First-principles data

Al2InSb3 (P3m1), neutral In on the Al site (site 2 of 2), 24-atom supercell, elemental reference states by MACE-MPA-0 (machine-learned potential) -> E_form 0.1 eV
AlAs3Ga5P3 (P1), neutral As on the P site (site 1 of 3), 36-atom supercell, elemental reference states by PBEsol -> E_form 0.2 eV